Simulation summary

At the r2SCAN-D4//PBE0-D3(BJ) level, the gas-phase reaction ZnMe(OMe) → ZnHMe + HCHO (remark: not checked against measurements) shows an activation enthalpy at 298 K (one step) of 141.3 kJ/mol. According to r2SCAN+rVV10, dimethylbis(methylcyclopentadienyl)hafnium adsorbed on a full inhibitor layer of bis(dimethylamino)dimethylsilane (bound by SiMe2(NMe2)2 + H* → SiC4H12N* + C2H7N; 2.1 per nm²), less one molecule per cell, on amorphous SiO<sub>2</sub> with 4.1×10¹⁴ OH/cm² (1.45 nm² of surface per supercell) (remark: not checked against measurements; one patch of a glass that a learned potential made; the reference layer relaxed to a lower form; the slab has a lower form) has a molecular adsorption energy (negative if bound) of -0.87 eV. At the ωB97X-D3(BJ) level, gaseous W(OH) (name: hydroxotungsten) (remark: a ground state's spin is unsure) shows a Hirshfeld charge on the W atom of 0.10 e, a Hirshfeld charge on the hydroxo ligand of -0.10 e, a Hirshfeld spin population on the W atom of 2.94 and a Hirshfeld spin population on the hydroxo ligand of 0.05. According to optB88-vdW//rev-vdW-DF2, the reaction Mo(CH2CHCH2)Cp(CO)2* → Mo(cyclo[CCHCHCHCH])(CH2CHCH2)(CO)2* + H* on Mo(110) (remark: the same calculation in rev-vdW-DF2 missed its lab check; it probably has a faster way to split) has an activation barrier from the adsorbed reactant of 1.05 eV and an energy of the transition state relative to the gas-phase reactant of -3.81 eV. According to a mean-field microkinetic model on r2SCAN+rVV10//rev-vdW-DF2 (worse than guessing on published processes), the Ru(C<sub>6</sub>H<sub>6</sub>)(chd)/HCOOH thermal ALD process for Ru on Ru(10-15) (doses: 10 Pa for 2 s then 100 Pa for 10 s, with 5 s purges, chd: 1,3-cyclohexadiene) (remark: this model missed its lab check; every site acts as a step edge in the model; the precursor already loosens a ligand as it lands; the model has no sink for the precursor's carbon, so any that stays limits growth; no growth of Ru; that may be false, as this functional puts deposition too far uphill; a gap in growth may be false, as a full layer can jam in the model) has a net Ru growth per cycle (100 °C) of 0.00 atoms/nm², a net Ru growth per cycle (200 °C) of 0.00 atoms/nm² and a net Ru growth per cycle (300 °C) of 0.00 atoms/nm². According to HISS, a (Ga2Al)≡N• dangling bond near the Si<sub>3</sub>N<sub>4</sub>/polar Al<sub>0.25</sub>Ga<sub>0.75</sub>N interfaces (1.0 Å into the Al0.25Ga0.75N from interface 2, the N face, (000-1), of Al0.25Ga0.75N against Si3N4, total charge 0, reaction: N-H + H′2 → N-H′ + HH′) (remark: one path at one site in one model; an end point may not be fully relaxed; the path dips below its end; not checked against measurements) has a reaction energy (final less initial state) of 0.00 eV. At the r2SCAN+rVV10 level, the reaction B2H6 → B2H6* (in which its B-H bond parts) on amorphous Al<sub>2</sub>O<sub>3</sub> with 7.2×10¹⁴ OH/cm² (1.11 nm² of surface per supercell) (remark: this method missed its lab check on barriers; one patch of a glass that a learned potential made; the slab has a lower form) shows a transition-state energy (relative to the separated reactants) of -0.09 eV. At the RPBE//r2SCAN+rVV10 level, the reaction Co(Me2amd)* → Co(Me2amd)(g) (Me2amd = N,N'-dimethylacetamidinate) at the added Co atom (originally bonded to 3 Co) on Co(0001) with a single adatom (periodic surface cell, 1.31 nm² in area) (remark: not checked against measurements; a state may be metastable) shows a desorption energy of the etch product of 2.65 eV. According to r2SCAN + SOC, SrAu<sub>2</sub>Al<sub>2</sub> [P4/nmm] (r²SCAN geometry) has a mean Fermi velocity of 6.43 ×10⁵ m/s. At the r2SCAN + T-matrix and Boltzmann transport level, substitutional C on the Hf site in monoclinic HfO<sub>2</sub> (C shifted off its lattice site (interstitial-like, adjacent vacancy), net defect charge -4, no phonon scattering by carriers, direction-averaged) (remark: this method missed its lab check on dopants that give free carriers; the defect's scattering is probably a little low; the host's anharmonic force constants fit less well than usual) shows a lattice thermal conductivity at 300 K (1e17 defects/cm³) of 13.0 W/(m K), a lattice thermal conductivity at 300 K (1e18 defects/cm³) of 12.9 W/(m K), a lattice thermal conductivity at 300 K (1e19 defects/cm³) of 12.2 W/(m K), a lattice thermal conductivity at 300 K (1e20 defects/cm³) of 8.47 W/(m K) and a lattice thermal conductivity at 300 K (1e21 defects/cm³) of 3.65 W/(m K). At the CCSD(T)//ωB97X-D3(BJ) level, the gas-phase ion-pair formation e⁻ + SbH2I → SbH2⁺ + I⁻ + e⁻ (remark: not checked against measurements) shows a thermochemical threshold energy at 0 K of 7.68 eV. According to r2SCAN+rVV10, the etch step *Ga + *OH + HF(g) → *Ga-F + H2O(g) (HF turning OH into H2O) on slab of GaN(10-10) with one OH adsorbed at each top-layer Ga site and one H at each top-layer N site (simulation box with 0.99 nm² in-plane area) (remark: not checked against measurements) has an activation barrier (from the adsorbed state) of 0.17 eV, a transition-state energy (relative to the separated reactants) of -0.70 eV, a reverse barrier (from the adsorbed products) of 0.17 eV and an overall barrier (largest rise from any state to a later one, desorption included) of 0.62 eV.